Simulation summary

Formula & Space group & Case & Method & Result \\
\hline
tetragonal ordered HgS0.75Te0.25 & P-4m2 & Pmm2-type ordering & SevenNet-l3i5 (machine-learned potential) & volume 29 Å³ per atom \\
EuGd2S4 & I-42d & - & PBE+U & magnetic moment 3.0 μB per atom \\